First-principles data

HfVO4, two-dimensional structure by PBEsol -> formation enthalpy -2.77 eV atom⁻¹
rhombohedral Mg2CdZn2S5 (R3m, rhombohedral) by PBEsol -> hole eff. mass (directional harmonic avg.) 0.564 mₑ